Computed values

AlN (aluminum nitride), Al vacancy neighboring Be incorporated on the Al sublattice, total magnetic moment 1 μB for q = +1 and 0 μB for q = 0, metastable configuration at q = +1 by r2SCAN meta-GGA (remark: the same atoms are lower as another defect; may be a broken-symmetry spin state; the spin is unsure) → configuration-coordinate difference ΔQ between the q = +1 and q = 0 equilibrium geometries 1.74 amu^½ Å, largest single-atom relaxation between charge states +1 and 0 0.38 angstrom
dimerized Si(100) slab (2×1 reconstruction, one terminal H per dimer atom), band of the twist of CH2 bonded to C and N (one mode per cell) at the reacting site after the step Si-H* + Hf(NEtMe)4 → Si-NEtMe* + HfH(NEtMe)3, in-plane cell area of 1.2 nm² by rev-vdW-DF2 (remark: not checked against measurements; the product may have lower forms) → IR band intensity per simulation cell (electric field along the surface normal) 1.0 km/mol
β-silicon nitride, Pt incorporated on the Si sublattice, spin magnetic moments of 0 and 1 μB in charge states 0 and -1, respectively by HISS + one-dimensional multiphonon theory with HSE06 coupling (remark: a lower electronic state was found; other routes probably dominate; depends on where the coupling is taken; such values missed their lab check badly, and real capture can be far faster) → direct non-radiative multiphonon capture cross-section for holes at room temperature, defect initially in charge state -1 5.5e-19 cm²
amorphous SiO2 with 4.1 OH/nm², MoO2Cl2 adsorbed on a full inhibitor layer of ethanol (bound by EtOH + OH* → C2H5O* + H2O; 3.4 per nm²), A = 1.45 nm² per cell by transition-state theory on r²SCAN+rVV10 (remark: not checked against measurements; one patch of a glass that a learned potential made; the slab has a lower form; with estimated vibrations) → lg(k_des/s⁻¹), molecular desorption, T = 250 °C 12.3
4H-silicon carbide, Si interstitial, 4H polytype, charge 0, Cs symmetry, local vibrational mode: the 4th highest of 4 found about its light atoms, mostly of atoms other than the defect's Si, in a phonon gap by r2SCAN meta-GGA (remark: its lab check passed, but had no case like this; further local modes may be missing) → mode frequency (harmonic) 682 cm⁻¹, harmonic frequency with the defect's ²⁸Si replaced by ³⁰Si 681 cm⁻¹
*Mo(NH2)I2 → *Mo(HI)(NH)I on β-Mo2N(001) (Mo/N termination) by harmonic transition-state theory on optB88-vdW//rev-vdW-DF2 (remark: the same calculation in rev-vdW-DF2 missed its lab check on barriers; the program warned about an electronic state; the barrier may be far too high, as the path may not begin at the reactant's lowest pose; only an estimate, as no saddle converged) → base-10 logarithm of the forward reaction rate constant in s⁻¹ at 200 °C -13.6, base-10 logarithm of the forward reaction rate constant in s⁻¹ at 300 °C -8.7, base-10 logarithm of the forward reaction rate constant in s⁻¹ at 400 °C -5.3, log₁₀ of the backward rate constant k_b (s⁻¹) at 300 °C 7.9
a 2-atom Sn cluster on bare α-Al2O3(0001), lowest form found, unreacted with the surface by HSE06+D3(BJ)//r²SCAN+rVV10 (remark: the same calculation in r2SCAN+rVV10 missed its lab check) → −E_form per atom of the adsorbed cluster, relative to isolated adatoms (positive = stable) 0.56 eV, binding energy of one atom to the rest of the adsorbed cluster, relative to an isolated adatom (positive if bound) 1.12 eV, average binding energy per atom of the supported cluster, free-atom reference (positive = bound) 2.48 eV
P21/c monoclinic phase of Hf0.75Zr0.25O2 with Ga dopants at 6.25% of cation sites and charge-neutralizing O vacancies at 1.56% of sites, cell and ions relaxed to zero stress, single Hf23Zr7Ga2O63 SQS cell by r2SCAN meta-GGA (remark: not checked against measurements) → ⟨ε_∞⟩ 4.56
Ru(0001), with a quarter layer of O in hcp hollows (2×2), Si atom (in SiH; bonded to H, and to O and 2 Ru of the surface) of reacted SiH3 (split into SiH2 (on O and Ru) and H (on Ru)), coverage 0.99 per nm² by r²SCAN on r²SCAN+rVV10 geometries (remark: other products may be lower) → ground-state QTAIM charge of Si 2.19 e, Si Bader charge (core-hole state, incl. hole charge) 1.38 e, Bader electron gain ΔN of the adsorbate in response to core ionization (overestimates the transferred charge) 1.49
second intermediate in the aqueous cleavage of the Ge-Sn bond of Ge(OH)3-SnH3 (a cluster model of GeSn) by F⁻, 3 further explicit waters, etchant at 1 mol/L, associative path; at this point: with the bond broken and a new group on the center by B3LYP-D4/C-PCM → Ge-Sn bond distance (bond to the leaving group) 4.187 angstrom, new Ge–F bond length 1.762 angstrom, angle between the newly bound group and the leaving group at the reaction center 159 °
amorphous phase of InGaZnO4 (3 K/ps quench), Ga atom (bonded to 4 O at 1.83 to 1.88 Å), quenched sample no. 3, free of defects by HSE06 on r²SCAN geometries (remark: such values missed their lab check; a learned potential made the glass) → ⁷¹Ga quadrupole coupling C_Q (eQV_zz/h) 16.6 MHz
gas-phase reaction Si(CH3)3(N(CH3)2) + Si(O)(OSiH3)3 → Si(CH3)3(N(CH2)(CH3)) + Si(OH)(OSiH3)3, second reactant: a molecular model of a non-bridging oxygen, which is an Si-O radical; surface modeled: silica by ωB97X-D3(BJ) → r(O–H) for the bond formed in the second product 0.96 angstrom, Mayer bond index for the O-H bond formed in the second product 0.93, Hirshfeld atomic charge of oxygen at the reaction centre in the second product -0.31 e
amorphous In-Ga-Zn oxide (In:Ga:Zn = 5:1:3), O atom (bonded to 4 In; 3.93 Å from the defect) at interstitial H (charge -1; as a hydroxyl; nearest metals Zn at 2.4 Å, Zn at 2.5 Å, In at 2.5 Å, In at 2.9 Å and In at 3.3 Å) by r2SCAN meta-GGA (remark: such values missed their lab check; a learned potential made the glass; it may ionize in a larger cell; metals trap two of the electrons, and in HSE06 such forms are almost never as stable as charge +1; includes a lasting rearrangement of the glass) → ¹⁷O QCC (C_Q) -1.50 MHz, asymmetry parameter η of the electric field gradient tensor 0.69
the reaction Rh(C2H4)2(Cp)* → Rh(cyclo[CCHCHCHCH])(C2H4)2* + H* on Rh(111) precovered with 12.7 H per nm², 1.57 nm² cell by RPBE//rev-vdW-DF2 (remark: any barrier to entering the layer is left out) → TS energy vs. gas-phase reactant 0.96 eV
N on O's site in amorphous In-Ga-Zn oxide (In:Ga:Zn = 4:2:3), at an O site originally bonded to Ga at 1.89 Å, Ga at 1.92 Å, In at 2.29 Å, In at 2.30 Å, Fermi level at the conduction band minimum, against ½N2 and ½O2 by r2SCAN meta-GGA (remark: a learned potential made the glass; not checked against measurements, and a related check on crystals missed; a single hole may be bound too weakly; one site in one model) → ΔE_f (charge 0) 4.36 eV
amorphous 1:3:2 indium-gallium-zinc oxide, O atom (bonded to 1 In and 2 Ga; 3.44 Å from the defect) at interstitial H (charge +1; as a hydroxyl; nearest metals Ga at 2.5 Å, Zn at 2.7 Å, In at 2.8 Å, Ga at 3.4 Å and Ga at 3.4 Å) by r2SCAN meta-GGA (remark: such values missed their lab check; a learned potential made the glass) → ¹⁷O QCC (C_Q) 2.70 MHz, asymmetry parameter η of the electric field gradient tensor 0.73